Calculated properties

We ran r2SCAN on the (110) surface of HoNi4Zn8 [I4/mmm] (no spin) and found that its electron work function is 4.23 eV.

When the PrSnGe (150) surface [Cmcm, No. 63] is calculated with r2SCAN+rVV10, the electron work function is 3.80 eV.